DFT results

r2SCAN+rVV10 with HSE06 band edges gives Bi2Sn2O7 (110) covered by Mg2Si (110) a valence band step from Bi2Sn2O7 to Mg2Si of 3.46 eV and a conduction band step from Bi2Sn2O7 to Mg2Si of 0.487 eV.